Calculations on cubic TiRu3B (titanium ruthenium boride) in Pm-3m with DFT-r2SCAN yield a D_calc of 9.180 g/cc, a mean NN distance of 2.182 Å, a lattice parameter a of 4.030 Å and a mean bond length between the Ti site and its 12 nearest neighbours of 2.850 Å.
With DFT-r2SCAN, we obtain for trigonal Ba3Au2Zn2As4 (barium gold zinc arsenide) in P-3m1 (ε = +3% along [1-100], all other strain components zero) a strain energy Es of 7.415 meV per atom and a σ_uniaxial (tensile > 0) of 2.958 GPa.
With DFT-HSE06, we obtain for trigonal V2O (vanadium oxide) in P-3m1 (in the Ti2O lattice) a theoretical bandgap of 0.0 eV.
Calculations on monoclinic MgZnHfTiN4 in P2/m with DFT-r2SCAN yield a lowest ω_opt(Γ) (< 0 if imaginary) of -205.3 cm⁻¹.
With DFT-PBEsol, we obtain for KRhSe2 in R-3m an elastic stiffness constant C13 of 36.21 GPa, an elastic stiffness constant C33 of 67.41 GPa, an elastic stiffness constant C44 of 29.33 GPa, a Poisson's ratio (Hill) of 0.274, a longitudinal wave speed cL in a polycrystal of 4.214 km/s and a S-wave velocity of the polycrystalline material of 2.350 km/s.
With DFT-HSE06, we obtain for trigonal CsNaCdS2 (cesium sodium cadmium sulfide) in P3m1 a theoretical lowest direct band-gap energy E_dir of 2.046 eV.
With DFT-r2SCAN, we obtain for tetragonal beryllia in I4/m (remark: without LO-TO splitting) a maximum zone-center phonon frequency (no LO-TO splitting) of 1058 cm⁻¹. Experiment gives BeO (bromellite, P63mc) a highest zone-centre phonon of 1097 cm⁻¹ (Raman).
With DFT-r2SCAN, we obtain for antifluorite lithia (+1% axial strain in the [001] direction) a strain energy Es of 0.239 meV per atom and a σ_uniaxial (tensile > 0) of 1.811 GPa.
Calculations on In5P4Sb in I-4m2 with GFN1-xTB (tight binding) yield a volume of 28 A^3/atom.
Calculations on B5N2As3 in Imm2 with DFT-r2SCAN yield a lowest ω_opt(Γ) (< 0 if imaginary) of 136.9 cm⁻¹.
Calculations on orthorhombic Sr2TaNO3 in Cmcm with LMBJ (remark: doubtful) yield an electron band mass of 0.40 m_0.
Calculations on KLu2FeS6 in R-3 with r²SCAN+rVV10 (remark: doubtful: it includes the strain energy of another functional's geometry) yield a ΔEf of -1.3 eV atom⁻¹.
With DFT-PBEsol, we obtain for tetragonal LaAuInGe2 (lanthanum gold indium germanide) in I-4m2 an average DOS within approximately ±0.2 eV of the Fermi level of 0.348 states/eV per atom, a VRH shear modulus G of 17.15 GPa, a Hill Young's modulus EH of 48.18 GPa, an elastic stiffness constant C11 of 126.1 GPa, an elastic stiffness constant C12 of 61.48 GPa and an elastic stiffness constant C13 of 65.09 GPa.
With r²SCAN+rVV10, we obtain for Ca2CoO3 in P-3m1 a magnetization M of 0.5 μB/atom.
Calculations on NiSi2 in Fm-3m with DFT-r2SCAN yield a lattice parameter a of 5.386 Å, a D_calc of 4.883 g/cc, a mean NN distance of 2.332 Å, a minimum first-shell distance around Si of 2.332 Å and a longest Si bond length in the first coordination shell of 2.332 Å. In the lab, it shows a = 5.416 Å (cubic) and a density of 4.83 g/cm³ (cubic, 298 K).
With SevenNet-l3i5 (machine-learned potential), we obtain for WTiSi3C5 in P3m1 (-1.6% uniaxial strain along [11-20]) a strain energy Es of 2.209 meV per atom and a σ_uniaxial (tensile > 0) of -3.854 GPa.